Computed values

elementary step *CH₃NCH₂ → *CH₃NCH + *H on the Si/Ti-terminated (131) facet of TiSi₂ (C54 structure, a < b < c)
functional: harmonic transition-state theory on rev-vdW-DF2
remark: this method missed its lab check on barriers
log10 of the rate constant of the forward reaction in s⁻¹ at 200 °C: 8.6
log10 of the rate constant of the forward reaction in s⁻¹ at 300 °C: 9.5
log10 of the rate constant of the forward reaction in s⁻¹ at 400 °C: 10.1
log10 of the site-normalized backward rate constant in s⁻¹ at unit coverages, 300 °C: 9.2
log10 of the reactive sticking probability at 300 °C: 0.0

gaseous GaCl2(OSiMe3), name: dichloro(trimethylsiloxo)gallium
functional: ωB97M-V//ωB97X-D3(BJ)
C 2p character of the orbital vacated on vertical ionization: 53 %
O 2p character of the orbital vacated on vertical ionization: 25 %
Si 3p character of the orbital vacated on vertical ionization: 8 %
H 1s character of the orbital vacated on vertical ionization: 6 %
RMS radius of the vertically ionized orbital: 1.9 Å

clean (100)-oriented TiN surface, reaction RuO4 → RuO3* + O* at a full inhibitor layer of isopropanol (bound by iPrOH → C3H7O* + ½ H2; 5.0 per nm²), supercell area of 1.78 nm²
functional: rev-vdW-DF2//r2SCAN+rVV10
remark: not checked against measurements; other bonds change too
reaction energy before product desorption, relative to the separated reactants: -3.13 eV

sinoite (Si₂N₂O), N_O-V_O, charge +2, spin 1/2, about Cs symmetry, nucleus: Si with 1 O at 1.62 Å and 3 N at 1.71 to 1.73 Å, 3.88 Å from the atom with the most spin, mean of 2 alike
functional: DD-PBE0 on HSE06 geometries
N↑ − N↓ in the atom's Voronoi cell: 0.000 electrons

uncovered Ru(0001) compared with a SiOCH surrogate, methylated amorphous SiO₂ carrying 2.8 Si-bound CH₃ and 1.4 OH per nm², initial uptake of (2,4-dimethylpentadienyl)(ethylcyclopentadienyl)ruthenium after the inhibitor aniline (100 Pa; a layer with a one-molecule gap in each cell wherever it stays), precursor pressure at the surface 10 Pa
functional: transition-state theory on rev-vdW-DF2//r2SCAN+rVV10 (no better than guessing on published processes)
remark: this method missed its lab check on sticking probabilities; first steps on ideal surfaces, not a film's selectivity; one patch of a glass that a learned potential made; the slab may have a lower form; this approach missed its lab check on selectivity; uptake on Ru(0001) may be too high; uptake on SiOCH is rough
log10 of the Ru(0001)/SiOCH uptake rate ratio at 250 °C: 10.9
log10 of the Ru(0001)/SiOCH uptake rate ratio at 350 °C: 9.7

MgO, Fe_Mg, ground-state configuration in each charge state
functional: hybrid DFT (HSE06)
remark: not checked against measurements
relaxation volume ΔV_rel of the -1 charge state, Fermi energy at the valence band edge: 5.0 Å3
charge-state -1 relaxation volume, Fermi level pinned to the conduction band edge: -5.4 Å3

dissociative electron ionisation of an isolated SiFClBrI molecule into SiFClI⁺, atomic bromine and 2 outgoing electrons
functional: B2GP-PLYP-D3(BJ)//ωB97X-D3(BJ)
remark: not checked against measurements
thermodynamic threshold (T = 0 K): 11.64 eV

Si5H12 adsorbed on α-cristobalite SiO2(101) with 4.9 single silanols per nm², coverage 0.61 per nm², intact
functional: rev-vdW-DF2//r2SCAN+rVV10
remark: the same calculation in r2SCAN+rVV10 missed its lab check
adsorption energy (negative if bound): -0.50 eV

one Pt atom in Mo(111) (substitutional site, top surface layer)
functional: rev-vdW-DF2
remark: this method missed its lab check on pure metals
Pt-for-Mo substitution energy vs. solid platinum and molybdenum: -0.95 eV
energy change on moving the impurity to this site from an equivalent site 5.2 Å below the surface: -1.44 eV

Rh(CH₂CHCH₂)(CO)₂ + Si₂H₆ → RhH(CO)₂ + CH₂CHCH₂SiH₂SiH₃ (gas-phase ligand exchange)
functional: PW6B95-D3(BJ)//ωB97X-D3(BJ)
remark: not checked against measurements; a lower saddle may exist
TS enthalpy at 298 K relative to separated reactants (singlet pathway, step 1 of 2): 5.1 kJ/mol

Cu2O [Pn-3m], interstitial Fe, in the growth that favours it most, with chemical potentials relative to the elements of -1.89 eV for Fe
functional: r2SCAN with HSE06 band edges
remark: a lower state may be missing; not checked against measurements
defect formation energy ΔH_D,q (q = +2, E_F = E_V): 2.47 eV
defect formation energy ΔH_D,q (q = +1, E_F = E_V): 2.95 eV
formation energy (E_F = E_g/2): 3.96 eV

substitutional Cl on the O site in amorphous In-Zn-O (In:Zn = 1:3), O site originally coordinated by three Zn at 1.97, 1.99 and 2.06 Å and one In at 2.22 Å
functional: HISS
remark: a learned potential made the glass; not checked against measurements; one site in one model
reaction energy for filling the oxygen vacancy with ½Cl₂ (charge state 0 → +1, Fermi level at the CBM, negative if favorable): -2.92 eV
reaction energy for filling the oxygen vacancy with ½Cl₂ (charge state +2 → +1, Fermi level at the CBM, negative if favorable): -3.03 eV

gas-phase dissociative electron attachment e⁻ + Sn(OH)(OiPr) → Sn(OH) + OiPr⁻
functional: B2GP-PLYP-D3(BJ)//ωB97X-D3(BJ)
remark: not checked against measurements
thermodynamic threshold (T = 0 K): 1.90 eV

NH3 adsorbed on W(110)
functional: rev-vdW-DF2
remark: this method missed its lab check on binding energies
harmonic free energy of adsorption at 10 Pa and 200 °C: -0.07 eV
harmonic free energy of adsorption at 10 Pa and 300 °C: 0.14 eV
harmonic free energy of adsorption at 10 Pa and 400 °C: 0.36 eV

β-Si₃N₄(0001) with 6.0 × 10¹⁴ F/cm² and 6.0 × 10¹⁴ NH/cm², after taking up 0.7 × 10¹⁴ HF/cm², reaction HF(g) → HF(surface, split or whole), cell area 1.50 nm²
functional: RPBE//r2SCAN+rVV10
remark: not checked against measurements
average reaction energy from zero to this coverage: -0.03 eV

surface reaction CH₃OH_ads → CH₂OH_ads + H_ads on Rh(111) with 6.0 × 10¹⁴ cm⁻² of preadsorbed CO, A = 1.01 nm²
functional: rev-vdW-DF2
remark: this method missed its lab check on clean surfaces' barriers; any barrier to entering the layer is left out
TS energy vs. gas-phase reactant: -0.36 eV